- barium yttrium sodium selenide BaYNaSe3 (Cmcm): r²SCAN hole effective mass (harmonic mean over directions) 0.573 m_0